Compound & Theory & Spin magnetic moment of Gd [μ_B] & Spin magnetic moment of Ru [μ_B] \\
\hline
C14 Ru$_2$Gd & revPBE & 7.00 & 0.19 \\